DFT results

(2×1) phase of H-covered Si(001), reaction H* + H* → H2(g) (recombinative desorption) at neighbouring atoms of two dimers in one row (Si-H and Ge-H), 2.36 nm² supercell
functional: r²SCAN+rVV10
remark: this method missed its lab check on barriers
reaction barrier: 2.01 eV
Ea,rev (from adsorbed products): 0.04 eV
maximum uphill energy along the full pathway through desorption, from any state to any later one: 2.01 eV

Si(001)-2×1 with H termination, reaction Ga(CH3)3(g) + H* → Ga(CH3)2* + CH4(g) (exchange with a surface group; the two bonds swap partners) at a surface Si atom, cell area 2.36 nm²
functional: HSE06-D3(BJ)//r²SCAN+rVV10
remark: not checked against measurements
barrier height ΔE‡ referenced to the adsorbed reactant state: 1.09 eV
saddle-point energy relative to the reactant asymptote: 0.54 eV
activation barrier for the reverse reaction, starting from the adsorbed products: 1.78 eV
maximum rise in energy from any state to a later one on the full reaction and desorption profile: 1.09 eV

methylated amorphous SiO2 (a model of SiOCH), with 2.8 Si-CH3 and 1.4 OH per nm², carrying the product of Ru(chd)(CO)3 → Ru(chd)(CO)2* + CO, reaction Ru(chd)(CO)2* + H2 → RuH(CO)2(chd·H)* (and then RuC8H10O2 leaves to the gas), surface cell area 1.45 nm²
functional: optB88-vdW//r²SCAN+rVV10
remark: not checked against measurements; one patch of a glass that a learned potential made; the slab may have a lower form
transition-state energy relative to the adsorbed state: 0.52 eV
ΔE‡ relative to the separated reactants: 0.40 eV
largest barrier from any local minimum along the path: 0.67 eV
ΔE_rxn (separated reactants → adsorbed products): -0.45 eV
net reaction energy with reactants and products at infinite separation: 0.37 eV
reaction energy for desorption of the gaseous product: 0.82 eV

β-Si3N4 (0001) surface with NH2 and NH densities of 6.0 and 6.0 nm⁻², respectively, reaction N-InMe2* + NH3 → N-InMe(NH2)* + CH4 (co-reactant's ligand exchange; following N-H* + InMe3 → N-InMe2* + CH4; the grafted In is bonded to one N and two NH2 of the surface), 1.50 nm² supercell
functional: HSE06-D3(BJ)//r²SCAN+rVV10
remark: r2SCAN+rVV10 missed its lab check on barriers
forward reaction barrier from the adsorbed state: 1.39 eV
ΔETS with reactants at infinite separation as reference: 0.99 eV
Ea,rev (from adsorbed products): 1.68 eV

pristine amorphous HfO2 surface, etch step *HfBr2 + HBr(g) → *HfBr2-Br + H (on 1 O) (HBr splitting its H-Br bond; once the site has reacted with 2 HBr), 1.19 nm² supercell
functional: HSE06-D3(BJ)//r²SCAN+rVV10
remark: not checked against measurements; a barrierless path may exist; a higher saddle may lie on the way; one patch of a glass that a learned potential made
barrier height above an intermediate: 1.41 eV
saddle-point energy relative to the separated reactants: -0.48 eV

hydroxylated α-Al2O3(0001) with 15.3 bridging OH/nm², reaction (O)2AlCl* + H2O → (O)2Al(OH)* + HCl (co-reactant's ligand exchange; following O-H* + AlCl3 → O-AlCl2* + HCl and then O-H* + O-AlCl2* → (O)2AlCl* + HCl; the grafted Al is bonded to two O and one OH of the surface), 1.37 nm² supercell
functional: rev-vdW-DF2//r²SCAN+rVV10
remark: r2SCAN+rVV10 missed its lab check on barriers; the saddle may be that of another motion
forward reaction barrier from the adsorbed state: 0.53 eV
ΔETS with reactants at infinite separation as reference: -0.10 eV
reverse barrier height with respect to an intermediate: 0.28 eV
maximum uphill energy along the full pathway through desorption, from any state to any later one: 1.13 eV